| formula | system | theory | remark | defect transition level (+3/+2) above E$_{V}$ of GaN [eV] |
|---|---|---|---|---|
| near-interface N vacancy in Al$_{2}$SiO$_{5}$/GaN(0001) | 6.2 Å into the GaN from interface 2, the N face, (000-1), of GaN against Al2SiO5, at a site bonded to 4 Ga | TASK | one site in one model; a metastable level in HSE06; the same calculation in HSE06 missed its lab check | 0.00 |